[rVV10] WSnTe4 (#1): bulk modulus B0 = 33 GPa
[vdW-DF2] Ba2ScPbO6 (#225), neutral interstitial hydrogen atom, 40 atoms per supercell (remark: doubtful: the average over energy may be far from the value at the Fermi level itself, and can even change the other way): D(E) averaged from about 0.4 eV below to about 0.4 eV above EF = 0.749 states/eV per atom
[r2SCAN+rVV10] NbCoB2 (#62), (010) facet, d_slab = 4.7 Å: workfunction = 4.6 eV
[r²SCAN] Sc2S (P4/nmm), neutral O interstitial, 24-atom cell, S-rich: ΔEf = -5.7 eV
[DFT-LDA] Rb2NiS2 (#71), (010) facet, d_slab = 10.7 Å: calculated band gap Eg = 0.0 eV
[rMGGAC] Au2Bi3 (#194), (0001) facet, d_slab = 20.0 Å: workfunction = 4.2 eV
[HSEsol] Co2Ni3 (#139), (110) facet, d_slab = 3.4 Å (remark: doubtful: the run may have ended in a false, metastable or unconverged electronic or spin state): magnetization M = 1.3 μB per atom
[DFT-LDA] Ge8S3Se5 (P1), neutral O interstitial, 32-atom cell, from the pure elements (remark: doubtful: it includes the strain energy of another functional's geometry): ΔEf = -1.3 eV
[r²SCAN] A15 V3Ge, lead incorporated on the vanadium sublattice, 1 in every 24 substituted: unit cell dimension a = 4.779 Å, ⟨dNN⟩ (dopant site, 14-fold coordination) = 2.889 Å, atomic volume change ΔΩ/Ω0 = 2.736 %
[HSE] Ta3Cu2 (#139): ΔHf = 0.0 eV/atom
[MS-PBEl] Hf2C (#227), (110) facet, d_slab = 8.1 Å: workfunction = 3.2 eV
[sX-LDA] CaPtAs (#187), neutral platinum-on-arsenic antisite, 24 atoms per supercell: D(E) averaged from about 0.4 eV below to about 0.4 eV above EF = 0.337 states/eV per atom